First-principles data

When Sc4In4AlGaN10 (Pm, #6) is calculated with PET-OMat-S (machine-learned potential), the formation energy is -0.7 eV/atom.